{"formula": "the gas-phase protolysis Sc(Me-amd)Cp2 + HCOOH → Sc(Me-amd)(HCOO)Cp + CpH", "case": "Me-amd: N,N'-dimethylacetamidinate", "xc": "ωB97X-D3(BJ)", "Sc-O bond length in the first product (bond formed by the reaction) [angstrom]": 2.19, "Mayer bond order of the new Sc-O bond in the first product": 0.98, "first product's Hirshfeld charge on scandium [e]": 0.50, "newly formed H–C bond distance in product 2 [angstrom]": 1.11, "Mayer bond index for the H-C bond formed in the second product": 0.92}